## MgCl2, sheet
DFT-r2SCAN results
computed smallest direct gap: 7.060 eV

## Ge2SeTe, sheet, +1% uniaxial strain in its plane, at right angles to a shortest lattice vector
r²SCAN+rVV10 results
harmonic average of the effective mass of holes over crystal directions: 0.152 m_0
strain energy per atom: 0.181 meV/atom
in-plane uniaxial stress (+ tensile, − compressive): 0.331 N/m